CsRbSnCl₆ (cesium rubidium tin chloride) (F-43m), 1/1 SL by GGA-PBEsol → crystallographic density D_x 3.414 g/cm3, avg. NN distance r_NN 2.709 Å, cell parameter a 10.23 Å, average nearest-neighbor distance around Rb (CN = 12) 3.617 Å, average nearest-neighbor distance around Cs (CN = 12) 3.617 Å
Co1 Cu1 Ge1 Mn2 Sn1 (P3m1), 2/2 SL by GGA-PBE → crystallographic density D_x 8.169 g/cm3, avg. NN distance r_NN 2.533 Å, cell parameter a 4.254 Å, length of lattice vector c 10.99 Å, average nearest-neighbor distance around Ge (CN = 11) 2.652 Å, average nearest-neighbor distance around Sn (CN = 11) 2.772 Å
Nb₂Re intermetallic (Fmmm) by r²SCAN → crystallographic density D_x 12.31 g/cm3, avg. NN distance r_NN 2.721 Å, cell parameter a 3.214 Å, lattice parameter b 4.596 Å, length of lattice vector c 13.59 Å, average nearest-neighbor distance around Nb (CN = 8) 2.805 Å
ZnCdSeTe (P3m1), 3 + 3 superlattice by GGA-PBEsol → crystallographic density D_x 5.715 g/cm3, avg. NN distance r_NN 2.567 Å, cell parameter a 4.274 Å, length of lattice vector c 21.18 Å, average nearest-neighbor distance around Cd (CN = 4) 2.681 Å, average nearest-neighbor distance around Zn (CN = 4) 2.579 Å